Computed values

With rev-vdW-DF2, we obtain for the band of the O-H stretch of hydrogen-bonded OH bonded to Si (one mode per cell) at the reacting site after the step O-H* + Hf(NEt2)4 → O-Hf(NEt2)3* + HNEt2 on α-cristobalite SiO2(101) with 4.9 single silanols per nm² (1.6 nm² cell) (remark: the product may have lower forms) a mean length of the bonds involved in the stretch of 1.036 Å.